Computed values

Formula  Space group  Functional  Theoretical E_gap [eV]
Al2 P1 Zr6  P-62m, hexagonal  MS-B86bl  0.00